Computed values

According to HSE06 hybrid DFT, Pd4AuSnAs2 (space group Immm) (remark: doubtful: the cell and its end members may not have kept one structure) has a ΔH_mix relative to Au₅SnAs₂ (Immm) and Pd₅SnAs₂ (Immm) of -3.263 meV atom⁻¹.